{"compound": "Ti at the (10-11)[1-210] symmetric tilt grain boundary in hcp Ru", "system": "substituting for Ru, 1.52 solute atoms per nm²", "method": "r2SCAN meta-GGA", "shortest Ti-Ru distance [Å]": 2.62, "Bader charge of the Ti solute [e]": 1.47, "expansion normal to the boundary, relative to the clean one [Å]": 0.02}